First-principles data

crystal & symmetry & functional & formation enthalpy [eV/atom] & expt. \\
\hline
KNa2As & Fm-3m & hybrid DFT (HSE06) & -0.42 & - \\
orthorhombic Ba$_7$Mg$_2$Au$_{10}$ & Immm & DFT (r2SCAN) & -0.76 & - \\
triclinic KLiSn$_2$ & P$\bar{1}$ & r²SCAN+rVV10 & -0.28 & - \\
rhombohedral Ca$_4$MgTe$_2$S$_3$ & R$\bar{3}$m & r²SCAN+rVV10 & -2.04 & - \\
tetragonal NaGaSi$_2$O$_6$ & P4$_3$2$_1$2 & DFT (r2SCAN) & -2.66 & - \\
triclinic Cr$_2$Sn$_3$O$_8$(P$_2$O$_7$)$_2$ & P$\bar{1}$ & r²SCAN+rVV10 & -2.08 & - \\
NbMo3B5 & Cmcm & DFT (r2SCAN) & -0.60 & - \\
cubic Y$_3$Bi$_5$O$_{12}$ & I$\bar{4}$3m & DFT (r2SCAN) & -2.28 & - \\
monoclinic arsenic trioxide & Cc & DFT (r2SCAN) & -1.26 & As2O3 (phase not stated): formation enthalpy -157 kcal/mol (298 K) \\
trigonal Hf$_4$Zr$_{15}$N$_{20}$ & P$\bar{3}$m1 & DFT (r2SCAN) & -1.81 & - \\
rhombohedral CuCr$_2$N$_3$ & R$\bar{3}$m & DFT (r2SCAN) & -0.32 & - \\
Cu2ZnSiSeS3 & Cm & DFT (r2SCAN) & -0.62 & - \\
monoclinic Y$_3$C$_2$ & C2/m & DFT (r2SCAN) & -0.40 & - \\
trigonal Ta(SeO$_3$)F$_3$ & P3 & r²SCAN+rVV10 & -2.44 & - \\
CaSe & R-3m & DFT (r2SCAN) & -2.26 & CaSe (Fm-3m): formation enthalpy -368.4 kJ/mol \\
tetragonal Mg$_2$RuO$_4$ & P4$_1$22 & DFT (r2SCAN) & -2.17 & - \\
orthorhombic Ba$_2$NiGe$_2$ & Pbcm & DFT (r2SCAN) & -0.55 & - \\
GdInTeO6 & P321 & BEEF-vdW & -1.95 & - \\
orthorhombic CdZnO$_2$ & Pmc2$_1$ & hybrid DFT (HSE06) & -1.27 & - \\
monoclinic Li$_4$Ca$_3$Si$_2$N$_6$ & C2/m & DFT (r2SCAN) & -1.16 & - \\
tetragonal Y$_4$WN$_4$ & P4/nmm & DFT (r2SCAN) & -1.69 & - \\
LiMg2Te2I & Cmc21 & r²SCAN+rVV10 & -1.12 & - \\
triclinic CaNiVO$_5$ & P$\bar{1}$ & r²SCAN+U & -2.26 & - \\
Lu2HfSnS6 & Pmc21 & r²SCAN+rVV10 & -1.71 & - \\